Simulation summary

CuGaSn (Fmmm, orthorhombic) was studied in PET-OMat-S (machine-learned potential), where its incompressibility equals 72 GPa. Co4NiPtGa6 (I4/mmm, tetragonal) was studied in SevenNet-0 (machine-learned potential) (remark: doubtful: it relaxed to a cell whose proportions differ from the given one's by over 8%), where its incompressibility equals 160 GPa. Within PET-OMAD-S (machine-learned potential), WSi (P213) is found to have an incompressibility of 233 GPa. Within PBEsol+D3(BJ), AcScTeO6 (P312, trigonal) is found to have an incompressibility of 129 GPa. Within PET-MAD-S 1.6 (machine-learned potential), YSc3Hf4Ag4 (Cm) is found to have an incompressibility of 79 GPa. MgCd4Te5 (R3m) was studied in PET-MAD-S 1.6 (machine-learned potential), where its incompressibility equals 37 GPa. Within HSEsol, VWRhPt (Pmmm) is found to have an incompressibility of 322 GPa. Within DFT-PBEsol, ZrPbO4 (I-4m2, tetragonal) is found to have an incompressibility of 150 GPa.